DFT results

1. CsRbMg2Cl6 [P-6m2, #187], ε_biax = -1% in the (0001) plane: GGA-PBE lattice parameter a 7.263 Å, lattice parameter c 6.251 Å, crystal density 2.789 g cm⁻³, average nearest-neighbor distance 2.737 Å, minimum first-shell distance around Cl 2.512 Å, distance from chlorine to the furthest atom in its first coordination sphere 2.514 Å
2. ReRu [P3m1], -1.5% biaxial strain in the (0001) plane: GGA-PBEsol lattice parameter a 2.685 Å, lattice parameter c 21.86 Å, crystal density 17.48 g cm⁻³, average nearest-neighbor distance 2.663 Å, minimum first-shell distance around Re 2.644 Å, distance from rhenium to the furthest atom in its first coordination sphere 2.756 Å
3. ordered Hf0.5Zr0.5Se2 [C2/m, #12], ε_[100] = -3%, uniaxial: PBE+D3(BJ) lattice parameter a 13.31 Å, cell length b 3.747 Å, lattice parameter c 6.428 Å, crystal density 6.789 g cm⁻³, average nearest-neighbor distance 2.666 Å, minimum first-shell distance around Se 2.661 Å
4. MnFe2Ni9 [P-3m1], +1.5% biaxial strain in the (0001) plane: GGA-PBEsol lattice parameter a 5.016 Å, lattice parameter c 6.006 Å, crystal density 8.816 g cm⁻³, average nearest-neighbor distance 2.461 Å, minimum first-shell distance around Ni 2.455 Å, distance from nickel to the furthest atom in its first coordination sphere 2.525 Å
5. IrCoNi2Si4 [Pm, #6], ε_biax = -2.4% in the (001) plane: GGA-PBEsol lattice parameter a 5.121 Å, cell length b 3.166 Å, lattice parameter c 5.957 Å, crystal density 8.267 g cm⁻³, average nearest-neighbor distance 2.278 Å, minimum first-shell distance around Si 2.232 Å
6. AlB2N3 [C2/m]: r2SCAN+rVV10 lattice parameter a 13.72 Å, cell length b 2.661 Å, lattice parameter c 8.120 Å, crystal density 2.439 g cm⁻³, average nearest-neighbor distance 1.487 Å, lattice angle β of the conventional cell 123.6 deg
7. AlB5N6 [P-62m, #189], ε_[1-100] = -1.5%, uniaxial: PBE+D3(BJ) lattice parameter a 4.482 Å, lattice parameter c 6.444 Å, crystal density 2.421 g cm⁻³, average nearest-neighbor distance 1.475 Å, minimum first-shell distance around B 1.400 Å, distance from boron to the furthest atom in its first coordination sphere 1.514 Å
8. ZrTiSi4 [F222]: GGA-PBE lattice parameter a 4.971 Å, cell length b 8.513 Å, lattice parameter c 8.791 Å, crystal density 4.489 g cm⁻³, average nearest-neighbor distance 2.606 Å, minimum first-shell distance around Ti 2.638 Å